r2SCAN gives interfacial W in the Cu(111)/bcc-Ta(110) coincidence-lattice supercell (one solute atom per 0.78 nm², matched at 14:10 surface cells, rotated by 10.2°, Ta strained by 3.1% and -2.7%) (remark: not checked against measurements; an idealized interface, with no sites tried inside the Ta; the conductor would break within itself first) a free-surface segregation energy from a substitutional site in bulk Cu (negative if bound) (solute on the Cu fracture surface) of -0.12 eV.

r2SCAN+rVV10 predicts that the reaction Mo(CO)6 → Mo(CO)5* + CO on OH-covered Cu2O(100) (5.6 bridging OH per nm²), a model for native Cu oxide (1.43 nm² cell) (remark: not checked against measurements) has a reaction energy (from the separated reactants to the adsorbed products) of -0.34 eV, a reaction energy (from the separated reactants to the separated products) of 0.19 eV and a desorption energy of the gaseous product of 0.52 eV.

ωB97M-V//ωB97X-D3(BJ) gives gaseous GeMe2I (name: iododimethylgermanium) a Ge 4p share of the extra electron's orbital in the relaxed anion of 45 %, a Ge 4s share of the extra electron's orbital in the relaxed anion of 21 %, a I 5p share of the extra electron's orbital in the relaxed anion of 13 %, a C 2p share of the extra electron's orbital in the relaxed anion of 12 %, a H 1s share of the extra electron's orbital in the relaxed anion of 5 % and a root-mean-square radius of the extra electron's orbital in the relaxed anion of 2.1 Å.

vdW-DF2 predicts that SiH2(NHtBu)2 adsorbed on TiN(111), with a full layer of O in the places of the next N, and H on one O in three (coverage 0.62 per nm², intact) (remark: not checked against measurements; an idealized termination) has an adsorption energy (negative if bound) of -1.08 eV.

RPBE predicts that hcp Ru(0001) / 12.3 B atoms nm⁻² / hcp Ru(0001) (listed from the bottom up, close-packed rows parallel) (remark: the same calculation in r2SCAN missed its lab check; an idealized interface; the parted faces rebuild) has a work of separation (at the weakest cut) of 4.63 J/m².

PBE0-D3(BJ)//ωB97X-D3(BJ) predicts that the gas-phase dissociation SiFClI2 → SiFClI + I (remark: not checked against measurements) has a bond dissociation energy at 0 K of 3.05 eV.

r2SCAN ΔSCF on r2SCAN+rVV10 geometries gives a C atom (in C10H10Ru; bonded to H and 2 C, and to Si of the surface) of reacted RuCp2 (rearranged) on bare Pnma-NiSi(010) (shortest cell edge along b) (coverage 0.89 per nm²) (remark: not checked against measurements; the thin slab distorts; the surface is metastable, as it has a lower form; other products may be lower) a core-level C 1s binding-energy shift (relative to C bonded to H, 2 C and Ru in gaseous RuCp2, after adding the adsorbate-free surface's work function) of -0.90 eV, an initial-state part of the C 1s shift (relative to C bonded to H, 2 C and Ru in gaseous RuCp2, after adding the adsorbate-free surface's work function) of 1.16 eV and a final-state (screening) part of the C 1s shift (relative to C bonded to H, 2 C and Ru in gaseous RuCp2, after adding the adsorbate-free surface's work function) of -2.06 eV.

HSE06 predicts that O-site C (C_O) in ordered Hf0.5Zr0.5O2 (Pc, no. 7) (an ordered alloy, in its lowest form at each charge) (remark: not checked against measurements) has a transition level above valence band (+3/+2) of 2.94 eV, a pressure coefficient of the transition level's height above the valence band (+3/+2) of -15 meV/GPa and a pressure coefficient of the transition level's depth below the conduction band (+3/+2) of 26 meV/GPa.

r2SCAN gives the 12 O atoms (those within 4 Å of the defect) at an O vacancy holding one H (charge +1; as H on metal; the missing O was bonded to 2 Ga and 2 Zn; nearest metals Zn at 1.8 Å, Zn at 2.0 Å, Ga at 2.5 Å, Zn at 3.0 Å and Ga at 3.0 Å) in amorphous ternary oxide containing gallium and zinc in a mole ratio of 1 to 1 (remark: not checked against measurements; a learned potential made the glass; without the cell's charged background, about 0.2 eV higher per unit of positive charge) a mean initial-state O 1s binding-energy shift (relative to the same atoms without the defect) of 0.04 eV.

LAK on r2SCAN geometries gives an O atom (bonded to 3 In and 1 Zn; 3.11 Å from the defect) at an O vacancy (charge +2; the missing O was bonded to 3 In and 1 Zn; nearest metals Zn at 1.9 Å, In at 2.3 Å, In at 2.6 Å, In at 2.7 Å and In at 3.2 Å) in amorphous ternary oxide containing indium and zinc in a mole ratio of 2 to 1 (remark: such values missed their lab check; a learned potential made the glass) a quadrupole coupling C_Q of ¹⁷O of -2.33 MHz.

PBEsol gives monoclinic (P21/c) ZrO2 with Al on 6.25% of the cation sites and compensating vacancies on 1.56% of the O sites (clamped to the polar phase's (001) plane at +2% biaxial strain, in its own lowest orientation, one quasi-random Zr30Al2O63 cell) (remark: not checked against measurements) a calculated band gap (counting any defect levels) of 3.64 eV.

r2SCAN-D4//ωB97X-D3(BJ) gives the gas-phase dissociative ionization e⁻ + Mo(CO)5(PF3) → Mo(CO)4(PF3)⁺ + CO + 2 e⁻ (remark: not checked against measurements) a thermochemical threshold energy at 0 K of 10.25 eV.

B2GP-PLYP-D3(BJ)//ωB97X-D3(BJ) gives the ionizing electron–InCl2(OH) collision in the gas phase that yields the InCl2 cation, a neutral OH fragment and 2 free electrons (remark: not checked against measurements) a thermochemical threshold energy at 0 K of 11.56 eV.

HSE06 on r2SCAN geometries predicts that an In atom (bonded to 5 O; to 6 O without the defect; 2.33 Å from the defect) at an O vacancy (charge 0; the missing O was bonded to 3 In and 1 Ga; nearest metals In at 2.0 Å, In at 2.1 Å, In at 2.3 Å, Ga at 2.6 Å and In at 3.5 Å) in a-In–Ga–Zn–O with cation ratio In:Ga:Zn = 5:1:3 (remark: such values missed their lab check, which had only other elements; a learned potential made the glass; it may ionize in a larger cell) has a quadrupole coupling C_Q of ¹¹⁵In of -181 MHz.

HSE06 (partly with r2SCAN force constants) + T-matrix predicts that O-site Se (Se_O) in ZnInGaO4 (R3m, no. 160) (ordered model, (1 Ga + 3 Zn)-coordinated O site, neutral) (remark: not checked against measurements; the real, disordered material conducts heat much less well) has a resonant phonon-scattering frequency of 2.2 THz.

transition-state theory on optB88-vdW//r2SCAN+rVV10 (no better than guessing on published processes) gives the initial uptake of tricarbonyl(trimethylenemethane)ruthenium after the inhibitor (dimethylamino)trimethylsilane (100 Pa; a full layer wherever it stays) on bare Ru(0001) versus amorphous SiO2 with 4.1 Si-CH3 per nm² (precursor at 10 Pa) (remark: r2SCAN+rVV10 missed its lab check on sticking probabilities; first steps on ideal surfaces, not a film's selectivity; one patch of a glass that a learned potential made; the slab may have a lower form; this approach missed its lab check on selectivity; uptake on Ru(0001) is rough; uptake on methylated SiO2 may be too low) a log10 of the uptake rate on Ru(0001) over that on methylated SiO2 (150 °C) of 1.3, a log10 of the uptake rate on Ru(0001) over that on methylated SiO2 (250 °C) of 0.3 and a log10 of the uptake rate on Ru(0001) over that on methylated SiO2 (350 °C) of -0.3.

r2SCAN+rVV10 gives GaEt3 adsorbed on amorphous SiO2 with 4.1 OH per nm² (coverage 0.69 per nm², intact) (remark: one small patch, and a learned potential made the glass; the surface is metastable, as it has a lower form) a deformation energy of the surface of 0.15 eV, a deformation energy of the adsorbate of 0.14 eV, an interaction energy of the deformed adsorbate and surface of -1.23 eV and a nonlocal dispersion term of the adsorption energy of -0.51 eV.

r2SCAN+rVV10 predicts that the reaction Mg-O + H2O → Mg-OH + H-O of one molecule with one Mg-O bond in amorphous CaMgSi2O6 network (at one 2.01 Å bond picked as typical, with the attacked Mg bonded to 6 O, and the leaving O to 1 Si, 2 Mg and 1 Ca at angles of 100°, 110° and 126° to the bond) (remark: this method missed its lab check on reaction energies; a learned potential made the glass; other bonds change too; the search is unsure in glasses with a metal; the attacked bond doesn't fully break) has a free energy of reaction (each gas at 1 bar, 25 °C) of 1.30 eV, a free energy of reaction (each gas at 1 bar, 400 °C) of 1.97 eV and a free energy of reaction (each gas at 1 bar, 900 °C) of 2.85 eV.

DD-PBE0 gives V_O in a-In-Ga-Zn-O (In:Ga:Zn = 2:1:1) (mean over samples) (remark: a learned potential made the glass; not checked against measurements) a transition level below conduction band (+2/0, between each charge's most stable site) of 0.09 eV.

r2SCAN gives the 30-degree Shockley partial in GaSb (F-43m, no. 216) (Burgers vector 1/6⟨112⟩, line along ⟨110⟩, glide plane (111), core structure: Ga core: glide set, with its core atoms paired along the line; Sb core: glide set, unreconstructed, dipole array with cores 21 Å apart) (remark: not checked against measurements; the cell has little or no gap, so it may not be converged) a shortest Ga-Sb bond (at the Ga core) of 2.61 Å, a longest Ga-Sb bond (at the Ga core) of 2.76 Å and a Ga-Ga bond length (at the Ga core) of 2.52 Å.

r2SCAN ΔSCF on r2SCAN+rVV10 geometries gives a C atom (bonded to 3 H and In, and to Mo of the surface) of intact adsorbed InMe3 on pristine Mo(110) (coverage 0.89 per nm²) (remark: its lab check passed, but had no case like this; partly dissociated, with a bond stretched by over 18%; at best metastable, as a reacted form is lower) a core-level C 1s binding energy (from the Fermi level, calibrated to one measured line) of 283.14 eV.

r2SCAN-D4//PBE0-D3(BJ) predicts that the gas-phase reaction Te(iPr)2 + HF → Te(iPr)F + C3H8 (remark: not checked against measurements) has a reaction enthalpy at 298 K of 1.9 kJ/mol.

r2SCAN + Boltzmann transport with electron-phonon scattering gives 1T-TiTe2 (P-3m1, no. 164) (remark: this method missed its lab check on Hall coefficients for a constant mean free path; without dispersion, so weakly bound layers or chains may lie too far apart; the lattice has imaginary phonons at 295 K in one or more functionals; so anisotropic that a polycrystal's value can lie far from the mean; the functionals disagree on the Hall coefficient's sign) an ordinary weak-field Hall coefficient at 295 K (negative if electron-like) (field along a) of -29.9 ×10⁻¹⁰ m³/C, an ordinary weak-field Hall coefficient at 295 K (negative if electron-like) (field along c) of 8.01 ×10⁻¹⁰ m³/C, an ordinary weak-field Hall coefficient at 295 K (negative if electron-like) (averaged over directions) of -17.2 ×10⁻¹⁰ m³/C and a phonon-limited Hall mobility at 295 K (from the means over directions) of 16 cm²/(V s).

r2SCAN gives an O vacancy holding one H (charge 0; as H on metal; the missing O was bonded to 3 Ga; nearest metals Ga at 1.8 Å, Ga at 2.0 Å, Ga at 2.1 Å, Ga at 3.2 Å and Ga at 3.4 Å) in amorphous Ga2O3 (remark: not checked against measurements; a learned potential made the glass; this form is never the stable one in HSE06) a standard deviation of the whole ESR pattern from In, Ga and H hyperfine splittings of 85.2 mT, a standard deviation of the whole ESR pattern from In, Ga and H hyperfine splittings (without the nucleus that adds most) of 22.4 mT and a participation ratio of the spin (as a share of a cell of about 180 atoms) of 0.032.